Calculated properties

compound & space group & method & result \\
\hline
Ta2CoNiIr2Zn2 & P-4m2 & r2SCAN meta-GGA & nearest neighbours (Ta–Co) 2.63 Å; nearest neighbours (Ta–Ir) 2.63 Å; nearest neighbours (Co–Zn) 2.64 Å; nearest neighbours (Ir–Zn) 2.64 Å; nearest neighbours (Ni–Zn) 2.64 Å \\
C15H11BrO3S & P-1 & r2SCAN+rVV10 & nearest neighbours (C–H) 1.08 Å; nearest neighbours (C–C) 1.37 Å; nearest neighbours (C–O) 1.37 Å; nearest neighbours (O–S) 1.44 Å; nearest neighbours (C–Br) 1.86 Å \\
CdV2O4 & I41/a & r2SCAN+U & nearest neighbours (V–O) 2.01 Å; nearest neighbours (Cd–O) 2.15 Å \\
YPt3P & I4mm & r2SCAN meta-GGA & nearest neighbours (Pt–P) 2.23 Å; nearest neighbours (Y–Pt) 2.95 Å \\
Rb2Au3Sn2 & P21/c & r2SCAN meta-GGA & nearest neighbours (Au–Sn) 2.64 Å; nearest neighbours (Rb–Au) 3.46 Å \\
FeCuZn4 & Cmmm & r2SCAN meta-GGA & nearest neighbours (Cu–Zn) 2.55 Å; nearest neighbours (Fe–Zn) 2.55 Å \\
Sc3Au4Si4 & Immm & r2SCAN meta-GGA & nearest neighbours (Si–Si) 2.39 Å; nearest neighbours (Au–Si) 2.42 Å; nearest neighbours (Sc–Si) 2.90 Å \\
K2Gd4Cu4S9 & C2/m & r2SCAN meta-GGA & nearest neighbours (Cu–S) 2.34 Å; nearest neighbours (Gd–S) 2.69 Å; nearest neighbours (K–S) 3.15 Å \\
BaAgAu2Ga & I-4m2 & r2SCAN meta-GGA & nearest neighbours (Ag–Au) 2.73 Å; nearest neighbours (Au–Ga) 2.73 Å; nearest neighbours (Ba–Au) 3.48 Å \\
SrFeCmRuO6 & Pc & r2SCAN+U & nearest neighbours (Ru–O) 1.95 Å; nearest neighbours (Fe–O) 2.00 Å; nearest neighbours (Cm–O) 2.34 Å; nearest neighbours (Sr–O) 2.44 Å \\
Y2Cu6Al & P-3m1 & r2SCAN meta-GGA & nearest neighbours (Cu–Cu) 2.46 Å; nearest neighbours (Cu–Al) 2.55 Å; nearest neighbours (Y–Cu) 2.90 Å \\
LaScO2Se & Cmcm & r2SCAN meta-GGA & nearest neighbours (Sc–O) 2.05 Å; nearest neighbours (La–O) 2.41 Å; nearest neighbours (La–Se) 3.18 Å \\
K3Cr2HfSe6 & C2/m & r2SCAN+rVV10 & nearest neighbours (Cr–Se) 2.62 Å; nearest neighbours (Hf–Se) 2.67 Å; nearest neighbours (K–Se) 3.20 Å \\
Ca4Sb2S & I-42d & r2SCAN+rVV10 & nearest neighbours (Ca–S) 2.94 Å; nearest neighbours (Ca–Sb) 3.05 Å \\
MgRhF6 & P312 & r2SCAN meta-GGA & nearest neighbours (Rh–F) 1.92 Å; nearest neighbours (Mg–F) 2.00 Å \\
NbNi5Ga4 & P4/mmm & r2SCAN meta-GGA & nearest neighbours (Ni–Ga) 2.45 Å; nearest neighbours (Nb–Ni) 2.72 Å \\
AgVAsO6 & C2/c & r2SCAN meta-GGA & nearest neighbours (As–O) 1.81 Å; nearest neighbours (V–O) 1.81 Å; nearest neighbours (Ag–O) 2.15 Å \\
Co3GeSi2 & P6/mmm & r2SCAN meta-GGA & nearest neighbours (Co–Si) 2.32 Å; nearest neighbours (Co–Ge) 2.43 Å \\
LaCe2O4Br & P2/m & r2SCAN+U & nearest neighbours (Ce–O) 2.25 Å; nearest neighbours (La–O) 2.52 Å; nearest neighbours (Ce–Br) 3.52 Å \\
AuCu3-type uranium trialuminide & - & r2SCAN meta-GGA & nearest neighbours (U–Al) 3.03 Å \\
PaUS4 & I41/amd & r2SCAN meta-GGA & nearest neighbours (Pa–S) 2.80 Å; nearest neighbours (U–S) 2.86 Å \\
Fr2HoAgBr6 & Fm-3m & r2SCAN+rVV10 & nearest neighbours (Ho–Br) 2.76 Å; nearest neighbours (Ag–Br) 2.82 Å; nearest neighbours (Fr–Br) 3.95 Å \\
Ra2HfS4 & I4/mmm & r2SCAN+rVV10 & nearest neighbours (Hf–S) 2.48 Å; nearest neighbours (Ra–S) 3.20 Å \\
Ni4Cu3Ga2 & P-3m1 & r2SCAN meta-GGA & nearest neighbours (Cu–Cu) 2.42 Å; nearest neighbours (Ni–Cu) 2.43 Å; nearest neighbours (Ni–Ga) 2.44 Å \\